Simulation summary

PBE0-D3(BJ) predicts that the gas-phase reaction Ga(NEtMe)3 + H2S → Ga(NEtMe)2(SH) + HNEtMe has a magnitude of the imaginary vibrational frequency at the first-order saddle point of 285 cm-1, a breaking S-H bond length in the transition state of 1.463 Å, a breaking Ga-N bond length in the transition state of 1.909 Å, a N···H separation in the TS structure for the nascent bond of 1.619 Å and a Ga···S separation in the TS structure for the nascent bond of 2.796 Å.
HSE06 hybrid DFT gives near-interface oxygen vacancy in a-HfO2/a-InGa3Zn2O8 (layer: amorphous InGa3Zn2O8, distance from interface 2: 6.3 Å, bonded atoms: 3 Ga + 1 Zn, Fermi level: VBM of a-InGa3Zn2O8, reference: O2 molecules) (remark: one site in one model; not checked against measurements) a ΔHf (q = +1) of 2.05 eV and a ΔHf (q = 0) of 3.77 eV.
transition-state theory on r²SCAN+rVV10 gives RuO4 adsorbed on a full inhibitor layer of thiophene (bound by thiophene → C4H4S*; 2.5 per nm²), less one molecule per cell, on clean ruthenium (0001) surface (cell footprint 1.57 nm²) (remark: not checked against measurements; with estimated vibrations) an Arrhenius activation energy for molecular desorption (250 °C) of 3.95 eV, a log10 of the attempt frequency for molecular desorption in s⁻¹ at 250 °C of 17.7, a log10 of the molecular desorption rate constant in s⁻¹ at 150 °C of -29.4, a log10 of the molecular desorption rate constant in s⁻¹ at 250 °C of -20.3 and a log10 of the molecular desorption rate constant in s⁻¹ at 350 °C of -14.2.
rev-vdW-DF2 predicts that P2 adsorbed on Rh(211) (remark: a pose with a barely broken bond is lower; some starts fell apart, so it may be short-lived) has a d_min(P–Rh), adsorbate P to surface Rh of 2.26 Å and a P–P bond length in the adsorbate of 2.36 Å.
HSE06 ΔSCF on r²SCAN+rVV10 geometries gives a C atom (bonded to H, 2 C and Mg; C-C 1.39 to 1.47 Å, C-Mg 2.56 Å) of intact adsorbed MgCp2 on a-InGaZnO4 with OH coverage of 6.9 nm⁻² (surface coverage 0.86 nm⁻²) (remark: not checked against measurements; one small patch, and a learned potential made the glass; the surface is metastable, as it has a lower form; partly dissociated, with a bond stretched by over 18%; a bond of the surface opens) a C 1s CLS (zero at C attached to H, 2 C and Mg in gas-phase Mg(Cp)2) of -1.17 eV.
DFT (PBEsol) gives the 4-formula-unit SrTiO3 perovskite supercell with 1 Ba substituted for Sr ((110) film at +2% biaxial strain, space group Pm, pseudocubic axes a ≤ b, single domain at 0 K and fixed strain) (remark: the same calculation in r2SCAN+rVV10 missed its lab check; for one orientation of the dopants; the field probably drives it into or near another form; the cell is polar, so this may be a frozen ferroelectric's response; omits the quantum motion that keeps real SrTiO3 non-polar) a through-thickness large-signal dielectric constant κ for a ±1 MV/cm field swing of 293, an induced OOP polarization at a bias field of 1 MV/cm of 25.86 μC/cm² and a stored energy density U (E = 1 MV/cm, out of plane) of 12.50 J/cm³.
HSE06-D3(BJ)//r²SCAN+rVV10 predicts that the reaction (O)2AlMe* + H2O → (O)2Al(OH)* + CH4 (co-reactant's ligand exchange; following O-H* + AlMe3 → O-AlMe2* + CH4 and then O-H* + O-AlMe2* → (O)2AlMe* + CH4; the grafted Al is bonded to one Al, two O and one OH of the surface) on hydroxylated α-Al2O3(0001) surface (15.3 bridging OH nm⁻²) (cell cross-section 1.37 nm² parallel to the surface) (remark: r2SCAN+rVV10 missed its lab check on barriers; a higher saddle may lie on the way) has a surface reaction barrier from the adsorbed reactant, E_act of 1.20 eV, an energy of the transition state above the separated reactants of 0.55 eV and a backward barrier from the adsorbed products of 1.60 eV.
B2GP-PLYP-D3(BJ)//ωB97X-D3(BJ) predicts that gaseous V(NMe2)3 (name: tris(dimethylamido)vanadium) (remark: the singlet is spin-contaminated, so the true gap is probably about twice this) has a triplet-to-singlet electronic energy change of 0.45 eV.
r²SCAN+rVV10 predicts that the etch step (*N)3SiF + HF(g) → (*N)2SiF2 + *NH (HF breaking the Si-N back bond, with a neighbouring group of the surface as the proton's relay) on a-Si3N4 with 4.3 NH2/nm² and 4.3 NH/nm² (Si site with initial bond lengths Si-F 1.61 Å and Si-N 1.74, 1.74, 1.75 Å, breaking the 1.74 Å bond, 1.16 nm² cell) (remark: its edge-sharing tetrahedra may be unusually reactive; one patch of a glass that a learned potential made; one site of one small amorphous model; the surface is metastable, as it has a lower form) has a length of the new silicon–fluorine bond in the reaction product of 1.59 Å, a length of the new N-H bond in the product (shorter of two) of 1.02 Å and a length of the new N-H bond in the product (longer of two) of 1.02 Å.
r²SCAN+rVV10 gives the reaction Ta-O-H* + HfCl4 → Ta-O-HfCl3* + HCl (next cycle's ligand exchange; following O-H* + TaCl5 → O-TaCl4* + HCl and then O-TaCl4* + H2O → O-TaCl3(OH)* + HCl and then O-TaCl3(OH)* + H2O → O-TaCl2(OH)2* + HCl and then O-TaCl2(OH)2* + H2O → O-TaCl(OH)3* + HCl and then O-TaCl(OH)3* + H2O → O-Ta(OH)4* + HCl; the grafted Ta is bonded to one O and one OH of the surface) on hydroxylated (101) surface of α-cristobalite SiO2, 4.9 OH nm⁻², all single silanols (cell cross-section 1.63 nm² parallel to the surface) a r(Hf-O), bond formed, in the product geometry of 2.07 Å.
r²SCAN+rVV10 predicts that a shorted capacitor of wurtzite Al0.67Sc0.33N (0001) between Mo(110) electrodes (8 cation planes thick, ordered alloy with zigzag chains of the rarer cation, bcc Mo strained to fit the film, abrupt single-domain model, with 1 N added for each outermost cation at its top interface, polarized away from the top interface, at the interface that the polarization points toward) (remark: not checked against measurements; an electrode reconstructed) has a distance between the film's outermost cation plane and the first electrode plane of 2.59 Å, a buckling of the first electrode layer of 0.44 Å, a Q_Bader/A of the electrode's nearer half of -3.04 e/nm², a mean Bader charge q_Bader of the film's outermost N of -2.21 e and a signed distance from the film's outermost cation plane to its outermost nitrogen atom (outward positive) of -0.28 Å.
transition-state theory on rev-vdW-DF2//r²SCAN+rVV10 gives the reaction Mo(cht)(CO)3 → Mo(cht)(CO)3* (between the inhibitors; Mo(cht)(CO)3 = tricarbonyl(cycloheptatriene)molybdenum) at a full inhibitor layer of ethanol (bound by EtOH → C2H5O* + ½ H2; 5.9 per nm²) on clean molybdenum (110) surface (surface cell area 1.54 nm², p = 10 Pa) (remark: not checked against measurements; from a constrained structure, not a true saddle; the inhibitors move aside, over an unknown barrier; the top may be a constrained point on the way into the layer; with estimated vibrations) a kB T² d ln k/dT for the reaction from the adsorbed state at 250 °C of 1.95 eV, a common logarithm of the forward reaction rate coefficient (per second, from the adsorbed state) at 250 °C of -8.7, a base-10 logarithm of the reverse rate coefficient in s⁻¹ at 250 °C of -23.1 and a log10 γ (γ = reaction probability per collision) at 250 °C of -22.8.
ωB97M-V//ωB97X-D3(BJ) gives the gas-phase dissociation WCpH2⁺ → WCpH⁺ + H (remark: not checked against measurements) an energy of dissociation at 0 K of 2.55 eV.
DD-RSH-CAM gives Rh on the C site (RhC) in 4H-SiC (substitutional site 2a, coordination number 4 with Si ligands, mean bond length at the site 1.89 Å) a minimum Rh–Si interatomic distance in charge state +1 of 2.19 Å, a rhodium displacement from the lattice site in the +1 charge state of 0.37 Å, a minimum Rh–Si interatomic distance in charge state 0 of 2.20 Å, a rhodium displacement from the lattice site in the 0 charge state of 0.47 Å, a minimum Rh–Si interatomic distance in charge state -1 of 2.21 Å and a rhodium displacement from the lattice site in the -1 charge state of 0.56 Å.
PW6B95-D3(BJ)//ωB97X-D3(BJ) predicts that the product-side complex in the gas-phase protolytic ligand exchange Ir(CH2CHCH2)(CO)3 + HCOOH → Ir(HCOO)(CO)3 + CH3CHCH2 (S = 0) (remark: not checked against measurements) has an enthalpy relative to the separated reactants at 298 K of -55.9 kJ/mol.
scalar-relativistic MP2 predicts that an isolated Ne⁰–Rb⁰ atom pair (pair energy minus the sum of the isolated-atom energies, lowest state found) (remark: not checked against measurements) has an energy relative to the separated atoms at R = 1.8 Å of 3.851 eV, an energy relative to the separated atoms at R = 2 Å of 1.794 eV, an energy relative to the separated atoms at R = 2.2 Å of 0.843 eV, an energy relative to the separated atoms at R = 2.4 Å of 0.413 eV, an energy relative to the separated atoms at R = 2.6 Å of 0.219 eV and an energy relative to the separated atoms at R = 2.8 Å of 0.131 eV.